With one-shot HSE06 on r2SCAN+rVV10 orbitals and geometries, we obtain for a vacuum-separated HfO₂ (111) slab containing 2 cation layers and constructed from the monoclinic structure (space group P21/c) (without adsorbed species) (remark: not checked against measurements; the k-mesh can miss a band edge) an ionization energy averaged over both surfaces of 7.92 eV, a mean of the top- and bottom-surface EAs of 2.10 eV and a calculated band gap (counting any surface states) of 5.82 eV.
Calculations on an O vacancy in amorphous In-Ga-Zn oxide (In:Ga:Zn = 4:1:1) (174-atom sample no. 4, Fermi level at the conduction band minimum, against ½O2) with DFT (r2SCAN) (remark: a learned potential made the glass; not checked against measurements) yield a formation energy at the most stable site in charge state 0 of 2.78 eV.
Calculations on the recoil ejection of Al from the surface of bare α-Al2O3(0001) (kick 25° from the outward normal at a random open azimuth to the Al atom, which has 3 Al-O bonds to the surface and is outermost, 1.37 nm² cell at 0 K) with RPBE on r2SCAN geometries (remark: not checked against measurements) yield an unrelaxed removal energy of neutral Al (all atoms fixed) of 13.05 eV.
Calculations on an N atom (in C6H18HfN3; bonded to 2 C and Hf; one of 2 alike) of the adsorbed product of the step N-Hf(NEtMe)3* + NH3 → N-Hf(NH2)(NEtMe)2* + HNEtMe (earlier: Hf(NEtMe)4 binds at N-H and loses NEtMe as HNEtMe) on β-Si₃N₄(0001) surface with 6.0 NH₂ and 6.0 NH groups per nm² (at a coverage of 0.67/nm²) with PBEsol ΔSCF on r2SCAN+rVV10 geometries (remark: not checked against measurements; the product may have lower forms) yield a N 1s BE shift with respect to N attached to 2 C and one Hf in gas-phase tetrakis(ethylmethylamino)hafnium of -1.65 eV.
With transition-state theory on rev-vdW-DF2//r2SCAN+rVV10, we obtain for the reaction Ru(EtCp)2 → Ru(EtCp)* + EtCp* (Ru(EtCp)2 = bis(ethylcyclopentadienyl)ruthenium) on Mo (110), bare (1.12 nm² periodic slab, gas held at 10 Pa) (remark: this method missed its lab check on sticking probabilities; a higher saddle may lie on the way; crowded by its periodic images; the adsorbed molecule has a nearly broken bond; with estimated vibrations) a log10(net TOF / s⁻¹) at 150 °C, without competing reactions of 3.2, a log10(net TOF / s⁻¹) at 250 °C, without competing reactions of 4.1, a log10(net TOF / s⁻¹) at 350 °C, without competing reactions of 4.1 and a log10(net TOF / s⁻¹) at 450 °C, without competing reactions of 4.1.
Calculations on an ordered monolayer of the silanetriol C12H28O3Si (O-H* + R-Si(OH)3 → O-Si(OH)2R* + H2O, R = dodecyl) on α-quartz SiO2(0001) with 9.7 geminal silanols per nm² with r2SCAN+rVV10 on rev-vdW-DF2 geometries (remark: this kind of calculation missed its lab check; the silanes aren't cross-linked; at one density or more, includes a rearrangement of the surface) yield a surface density that minimises the energy per molecule, of the two values 3.25 and 4.87 of 4.87 molecules/nm².
With PBE0-D3(BJ)//ωB97X-D3(BJ), we obtain for the gas-phase dissociative electron attachment e⁻ + SiEt2 → SiEt⁻ + C2H5 (remark: not checked against measurements) a thermochemical onset at 0 K of 1.89 eV.
Calculations on AlH(CH3) adsorbed on Al-terminated θ-CuAl2(001) with RPBE//rev-vdW-DF2 (remark: the same calculation in rev-vdW-DF2 missed its lab check) yield a ΔE_form with Al(s) and CH₄(g) as reference states of 0.23 eV.
With rev-vdW-DF2, we obtain for c-C(C)CHCHCHCH/Ir(111) (remark: this method missed its lab check) a formation energy (reference species: CH₄(g), H₂(g)) of 5.72 eV.
With transition-state theory on r2SCAN+rVV10, we obtain for the reaction Ru(EtCp)(NC4H4) → C11H12NRu* + H* (by C-H scission; Ru(EtCp)(NC4H4) = (ethylcyclopentadienyl)(pyrrolyl)ruthenium) on Co (0001), bare (0.84 nm² periodic slab, gas held at 10 Pa) (remark: this method missed its lab check on sticking probabilities; a higher saddle may lie on the way; crowded by its periodic images; the adsorbed molecule has a nearly broken bond; with estimated vibrations) an E_a(from adsorbed state, 250 °C) in the Arrhenius rate law of 1.32 eV, a log10(A / s⁻¹) for the reaction from the adsorbed state at 250 °C of 13.8 and a log10(k/s⁻¹) from the adsorbed state at 250 °C of 1.1.
With ωB97M-V//ωB97X-D3(BJ), we obtain for dissociative ionization of gaseous GeFI₂ into GeFI + I⁺ + 2 e⁻ by electron impact (remark: not checked against measurements) a thermochemical onset at 0 K of 11.04 eV.
Calculations on the dissociation of W(N(CH₃)₂)2* into W(N(CH₃)₂)* and N(CH₃)₂* on W(110) with harmonic transition-state theory on RPBE//rev-vdW-DF2 yield a log10 of the rate constant of the forward reaction in s⁻¹ at 200 °C of -0.8, a log10 of the rate constant of the forward reaction in s⁻¹ at 300 °C of 1.7, a log10 of the rate constant of the forward reaction in s⁻¹ at 400 °C of 3.4 and a common logarithm of the rate constant of the back reaction in s⁻¹ per site, at 300 °C and unit coverages of 8.7.
With r2SCAN on r2SCAN+rVV10 geometries, we obtain for a surface Ru atom (bonded to 9 Ru, and to O of the adsorbate; level with the adsorbate-free surface's top heavy atom) beside intact adsorbed tBuCOOH on bare Ru(0001) (coverage 0.99 per nm²) a Bader charge on Ru in the ground state of 0.14 e and a final-state Bader charge of Ru, including the core-hole charge of -0.14 e.
With DFT (r2SCAN), we obtain for a solute Ti atom at the [11̄0] symmetric tilt CSL boundary Σ19(331) in FCC Cu (substitutional at a Cu site 2.3 Å from the GB plane, one solute per 1.11 nm²) (remark: this method missed its lab check) a segregation energy relative to a substitutional site in bulk Cu (negative = favorable segregation) of -0.36 eV.
Calculations on c-Ge (Fd-3m) containing 1.4×10²¹ In atoms per cm³ on lattice sites (3.12 at.%) (periodic charge-neutral doping, pristine r2SCAN lattice constants, SOC not included, using the L-valley conduction band edge) with TASK on r2SCAN geometries (remark: the same calculation in HSE06 missed its lab check) yield a blue shift of the absorption edge of the undoped host at the same hole concentration in jellium of 0.988 eV, a hole effective mass from the plasma frequency (undoped host in jellium, same p) of 0.299 m0 and an unscreened ħω_p (undoped host, same hole concentration in jellium) of 2.51 eV.
Calculations on an O atom (bonded to 2 In and 1 Ga; 3.40 Å from the defect) at an O vacancy holding one H (charge -1; as H on metal; the missing O was bonded to 2 Ga and 1 Zn; nearest metals Ga at 1.6 Å, Zn at 1.7 Å, Ga at 2.1 Å, Ga at 3.1 Å and Zn at 3.5 Å) in a-InGaZnO₄ (cooling rate 3 K/ps) with DFT (r2SCAN) (remark: such values missed their lab check; a learned potential made the glass; it may ionize in a larger cell; metals trap two of the electrons, and in HSE06 such forms are almost never as stable as charge +1) yield a ¹⁷O QCC (C_Q) of 5.61 MHz and an electric field gradient asymmetry parameter of 0.42.
Calculations on Sc–N bond cleavage in Sc(OH)₂(H₂O)-NHSc(OH)₂(H₂O) (a cluster model of ScN) by HF in aqueous solution (pathway with the entering group first bound to the metal, at 1 M etchant with 3 more explicit waters) with LC-ωPBE-D3(BJ)/SMD//B3LYP-D4 (remark: this method missed its lab check; includes the metal's uptake of water; the metal may hold too few waters; forms with a further bridge, which can be much lower, were left out) yield a free energy of the pre-reaction complex with respect to the isolated reactants at 25 °C of -86.1 kJ mol⁻¹, a first transition-state free energy referenced to the reactants at infinite separation (scandium–fluorine bond formation, 25 °C) of -43.6 kJ mol⁻¹, an intermediate free energy referenced to the free reactants (bond not yet broken, entering group other than water bonded to the metal, 25 °C) of -106.4 kJ mol⁻¹, a relative Gibbs energy of TS2 (Sc-N cleavage and H transfer, 25 °C, separated reactants = 0) of -44.1 kJ mol⁻¹ and a ΔG of the product complex vs. separated reactants (25 °C) of -142.8 kJ mol⁻¹.
With ωB97X-D3(BJ), we obtain for gaseous Rh(SiH2Cl)Cl2(CO) a molecular dipole moment of 2.08 D.
Calculations on a two-dimensional GeSe monolayer with the SnS-type lattice (under -2% biaxial strain, relaxed from a polar initial structure) with r2SCAN+rVV10 (remark: not checked against measurements) yield a valence band maximum relative to the vacuum above (at 0.80 of the way from Γ to X) of -4.666 eV and a conduction band edge at a fraction 0.80 of the path from Γ to Y with respect to the vacuum level above the slab of -3.445 eV.
Calculations on the thermal ALD cycle MoOCl₄ → purge → SiCl₄ → purge → H₂ → purge for Mo₃Si on the Si-terminated (110) surface of Mo₃Si (doses: 10 Pa for 2 s then 100 Pa for 10 s then 100 Pa for 10 s, with 5 s purges) with a mean-field microkinetic model on rev-vdW-DF2 (worse than guessing on published processes) (remark: this model missed its lab check; saturation is unsure, as dense layers rebuild the surface; no growth of Mo3Si; that may be false, as this functional puts deposition too far uphill) yield a net Mo gain per ALD cycle at a substrate temperature of 200 °C of -0.11 atoms/nm² and a net Si gain per ALD cycle at a substrate temperature of 200 °C of -0.038 atoms/nm².
With DFT (r2SCAN), we obtain for lanthanum hopping between interstitial positions in zircon-type hafnium silicate (path: the lowest for long-range travel along one line, charge +3) (remark: a rival form or path lies close; not checked against measurements) an activation energy for migration under hydrostatic strain, volume change -1.5% of 1.807 eV, an activation energy for migration under hydrostatic strain, volume change +1.5% of 1.614 eV, an activation energy for migration under -2% biaxial strain in the (001) plane of 2.605 eV, an activation energy for migration under +2% biaxial strain in the (001) plane of 0.610 eV, an activation energy for migration in the most favorable orientation, uniaxially stressed along [100] to -1% strain of 1.851 eV and an activation energy for migration in the most favorable orientation, uniaxially stressed along [100] to +1% strain of 1.383 eV.
Calculations on a vacuum-separated Hf₀.₅Zr₀.₅O₂ (1̄11) slab containing 4 cation layers and constructed from the monoclinic structure (space group P21/c) (clean surfaces, Hf and Zr occupying alternate lattice planes) with HSE06 on r2SCAN+rVV10 geometries (remark: not checked against measurements; the k-mesh can miss a band edge) yield an ionization energy averaged over both surfaces of 7.53 eV, a mean of the top- and bottom-surface EAs of 2.41 eV and a calculated band gap (counting any surface states) of 5.13 eV.
With r2SCAN on HSE06 geometries, we obtain for a native carbon interstitial (Cᵢ) in diamond (carbon) (charge -1, spin 1/2, about C2v symmetry, nucleus: C with 4 C at 1.56 to 1.58 Å, 2.56 Å from the atom with the most spin, mean of 2 alike) (remark: in a test radical the isotropic part was over 25% off the all-electron value) an isotropic ¹³C hyperfine coupling constant of 10.5 MHz and an anisotropic ¹³C HFC A_aniso (A∥ = A_iso + 2A_aniso) of 0.87 MHz.
Calculations on N_Si in C54-TiSi₂(131) (Si/Ti termination, site depth 4.6 Å) (c > b > a cell setting, N does not stay on the site when relaxed) with r2SCAN+rVV10 on rescaled rev-vdW-DF2 geometries (remark: the same calculation in rev-vdW-DF2 missed its lab check on pure metals) yield a substitutional impurity formation energy (μ_N set by gaseous NH₃ minus 3/2 H₂, μ_Si by bulk solid Si) of 2.74 eV.
Calculations on the reaction O(surface) + H2S(g) → S(surface) + H2O(g) on initially bare anatase TiO2(101), after replacing 1.7 O per nm² by S (lateral cell area of 1.16 nm²) with HSE06//r2SCAN+rVV10 (remark: not checked against measurements) yield a cumulative average reaction energy up to this coverage, starting from zero of 0.23 eV and an average reaction energy from 0.9 per nm² to this coverage of 0.22 eV.
Calculations on a C dangling bond (backed by three Si) near the interface of Al2O3 on 4H-SiC(0001) (1.0 Å into the 4H-SiC from interface 2, the C face, (000-1), of 4H-SiC against Al2O3, total charge 0, reaction: C-H → bare C + H in a nearby bond) with DFT (r2SCAN) (remark: one path at one site in one model; the same calculation in HSE06 missed its lab check) yield a forward reaction barrier of 3.01 eV.
With DFT (r2SCAN), we obtain for gold (Fm3̄m) (fully relaxed (110)[11̄0] shear deformation) a d(Au–Au) (most elongated Au–Au bond, shear strain γ = 0%) of 2.917 Å, a d(Au–Au) (most elongated Au–Au bond, shear strain γ = 1.4%) of 2.927 Å, a d(Au–Au) (most elongated Au–Au bond, shear strain γ = 3.5%) of 2.944 Å, a d(Au–Au) (most elongated Au–Au bond, shear strain γ = 7%) of 2.978 Å, a d(Au–Au) (most elongated Au–Au bond, shear strain γ = 10.5%) of 3.016 Å and a d(Au–Au) (most elongated Au–Au bond, shear strain γ = 12.2%) of 3.035 Å.
With harmonic transition-state theory on optB88-vdW//rev-vdW-DF2, we obtain for the loss of one H atom from adsorbed CH₃C(CH₂)OH to the Ni(111) surface, leaving CH₃C(CH)OH* and H* (remark: the same calculation in rev-vdW-DF2 missed its lab check on barriers) a log10 of the rate constant of the forward reaction in s⁻¹ at 200 °C of 7.8, a log10 of the rate constant of the forward reaction in s⁻¹ at 300 °C of 8.7, a log10 of the rate constant of the forward reaction in s⁻¹ at 400 °C of 9.3, a common logarithm of the rate constant of the back reaction in s⁻¹ per site, at 300 °C and unit coverages of 6.6 and a log10 of the reaction probability per gas-surface collision at 300 °C of -0.1.
Calculations on a vacant gallium site (Va_{Ga}) in monoclinic gallium(III) oxide (charge 0, spin 1/2, on the Ga site with 4 O at a mean 1.84 Å, about C1 symmetry, nucleus: O with 1 O at 1.31 Å and 1 Ga at 1.99 Å, 1.31 Å from the atom with the most spin) with hybrid DFT (HSE06) (remark: this charge is never the stable one) yield a principal component of A(¹⁷O) with the smallest absolute value of 26.6 MHz, a ¹⁷O HFC principal value A_ii (second largest in magnitude) of 31.8 MHz, a ¹⁷O HFC principal value A_ii (greatest in magnitude) of -173 MHz and a core correction A_1c to the ¹⁷O Fermi-contact hyperfine coupling of 55.2 MHz.
With HSE06 on r2SCAN geometries, we obtain for an In atom (bonded to 6 O; 3.24 Å from the defect) at interstitial H (charge -1; as H on metal; nearest metals Zn at 1.6 Å, Zn at 2.0 Å, Ga at 2.5 Å, In at 3.2 Å and In at 3.2 Å) in amorphous mixed oxide of indium, gallium and zinc in the atomic proportions 4:2:3 (remark: such values missed their lab check, which had only other elements; a learned potential made the glass; usually not the lowest form at this charge) a C_Q (e²qQ/h) of ¹¹⁵In of 114 MHz.
Calculations on the gas-phase dissociation Ir(acac)(C4H6) → Ir(C4H6) + acac (acac: acetylacetonato, ligand: butadiene) with ωB97M-V//ωB97X-D3(BJ) (remark: not checked against measurements) yield a BDE at 0 K of 5.19 eV.
Calculations on the (110) surface of fluorite PtAl₂ with one O adatom per cell (surface cell area 148 Å²) with LAK + Boltzmann transport (remark: the same calculation in r2SCAN missed its lab check on pure metals) yield a diffusivity of surface scattering, 1 - p (0 if perfectly specular) of 0.524, a dρ/d(1/t) per surface in the thick-film limit, averaged over transport directions of 7.63 μΩ cm nm, a Δρ·d per surface, thick-film limit, I ∥ [11̄0] of 7.05 μΩ cm nm, a Δρ·d per surface, thick-film limit, I ∥ [001] of 8.22 μΩ cm nm, a non-specular (diffuse) scattering cross section per defect of 25.0 Å² and an increase in ρt over the clean surface, normalized to 1 defect per nm² of 3.64 μΩ cm nm.